First-principles data

[DFT-r2SCAN] ordered Ta0.75Nb0.25VAl (space group No. 25): mean distance from Nb to its 16 nearest neighbours = 3.014 Å